orthorhombic IrWTe$_4$(001) surface (Pmn2$_1$, #31), slab: large; RPBE; energy of adsorption of OH (GGA-RPBE) 1.22 eV; energy of adsorption of OOH (GGA-RPBE) 4.45 eV; ΔE_OH* − ΔE_OOH* calculated with RPBE -3.23 eV
Nd2Ir2O7 (Fd-3m); DFT-PBEsol; shear modulus μ 74 GPa; modulus of elasticity 198 GPa
orthorhombic CuGeO$_3$ (Pmmn, #59); r²SCAN+U+rVV10; enthalpy of formation -1.42 eV/atom
monoclinic Sn$_2$Ge$_5$Si (C2/m, #12); DFT-r2SCAN; enthalpy of formation 0.05 eV/atom
tetragonal Ti$_5$IrO$_{12}$ (I4$_1$md, #109); r²SCAN+U; shear modulus μ 99 GPa; modulus of elasticity 260 GPa
trigonal Bi$_8$InSe$_{12}$ (P$\bar{3}$m1, #164); r²SCAN+rVV10; magnetic moment 0.00 μB/atom
orthorhombic TaNbO$_2$NF$_3$ (Pnma, #62); r²SCAN+rVV10; crystal density 5.11 g/cc; E$_{hull}$ (compound itself excluded from the hull) 57 meV per atom; atomisation energy per atom 6.40 eV/atom
orthorhombic HfSe$_3$ (Pbcn, #60); rev-vdW-DF2; magnetic moment 0.00 μB/atom
orthorhombic LiPt$_3$AlSi$_5$ (Imm2, #44); DFT-r2SCAN; crystal density 8.41 g/cc; atomisation energy per atom 5.06 eV/atom; total density of states (TDOS) at E$_F$ 0.223 per eV per atom
cubic Ag$_{24}$Cd$_7$O$_{32}$(110) surface (I23, #197); DFT-r2SCAN; surface energy 0.96 J/m^2
orthorhombic Mn$_2$SnO$_6$ (Pnma, #62); r²SCAN+U; maximum local magnetic moment 2.66 μ_B; saturation magnetisation μ_0M_s 0.00 T; magnetic energy difference ΔE = E$_{other}$ − E$_{FM}$ (lowest-energy other order) -9 meV per magnetic atom
orthorhombic Mo$_2$NiB$_2$ (Immm, #71); DFT-r2SCAN; crystal density 8.85 g/cc; E$_{hull}$ (compound itself excluded from the hull) -24 meV per atom; atomisation energy per atom 6.14 eV/atom; total density of states (TDOS) at E$_F$ 0.35 per eV per atom [measured: density 8.4 g/cm³]
rhombohedral NaScTe$_2$ (R$\bar{3}$m, #166); r²SCAN+rVV10; volume per atom 28.4 Å³ per atom
tetragonal Hf$_3$Ge(141) surface (I$\bar{4}$, #82); DFT-r2SCAN; surface energy 2.01 J/m^2
orthorhombic Ga$_2$SiSe(100) surface (Pna2$_1$, #33); DFT-r2SCAN; surface energy 0.65 J/m^2
ilmenite-type ZnGeO3 (R-3); r²SCAN+rVV10; volume per atom 9.8 Å³ per atom
Li3Mg2Zn2NbS8 (P-4), interstitial Cu; SCAN (remark: in a cell of 16 atoms, with one Li atom pushed out of its site); E$_b$ of one added Cu atom -0.29 eV; effective volume of one added copper atom -0.8 Å^3
Rb3NbO4 (P213), (110) surface; DFT-r2SCAN; valence band maximum below the vacuum level 5.21 eV
Ga2HfSe2S2 (P-3m1); DFT-r2SCAN; modulus of elasticity 41 GPa
monoclinic As$_2$Te$_3$ (P2$_1$/c, #14); DFT-HSE06; calculated direct band gap 1.29 eV [measured: band gap 1.0 eV]
trigonal K$_2$Pt$_7$In$_2$Sn$_6$ (P$\bar{3}$m1, #164); r²SCAN+rVV10; volume per atom 24.3 Å³ per atom
monoclinic RbSr$_3$Cu$_{11}$FeO$_{16}$(10$\bar{2}$) surface (Cm, #8); DFT-r2SCAN (remark: may be polar); surface energy 0.63 J/m^2
tetragonal GaGe$_2$Bi(001) surface (I$\bar{4}$2d, #122); r²SCAN+rVV10; surface energy 0.72 J/m^2
rhombohedral BaCu$_2$Al (R$\bar{3}$m, #166); DFT-r2SCAN; E$_{surf}$ for the lowest-energy termination of the most easily formed face 0.35 J/m^2; work function ϕ of the energetically favoured termination of the easiest-to-form crystal face 2.69 eV
hexagonal Nd$_2$Si$_3$O$_9$ (P6$_3$/mcm, #193); derived from a search for surface states (r²SCAN) (remark: 4f levels left out); surface-to-bulk band gap ratio (semilocal DFT) 80 %
cubic Li$_2$NiMn$_3$O$_8$ (P4$_3$32, #212); DFT-r2SCAN; bulk modulus B$_0$ 142 GPa
LaTaN2 (R-3m); DFT-r2SCAN; enthalpy of formation -1.40 eV/atom
monoclinic Ta$_8$SeS (C2/m, #12); DFT-r2SCAN; Wulff-averaged surface energy 0.63 J/m^2; relative area of the most exposed facet family in the Wulff construction 78 %; particle flatness (Wulff model) 6.38; elongation of the Wulff polyhedron 1.11; ECS sphericity 0.53; E$_f$ of a 5 nm nanoparticle -0.145 eV/atom
monoclinic PbCu$_6$MnW$_8$O$_{32}$ (C2, #5); r²SCAN+U (remark: the magnetic order is undecided); magnetic moment 0.00 μB/atom
monoclinic FeReO$_5$(100) surface (C2/c, #15); r²SCAN+U+rVV10; valence band maximum below the vacuum level 7.36 eV
rhombohedral Al$_2$(CN$_2$)$_3$ (R$\bar{3}$c, #167); a calculation of effective masses (r²SCAN on HSE06's structure, without spin-orbit coupling); energy separation between the highest and second-highest valence bands at the VBM k-point 0.17 eV
tetragonal TlInTe$_2$ (I4/mcm, #140); DFT-HSE06; magnetic moment 0.00 μB/atom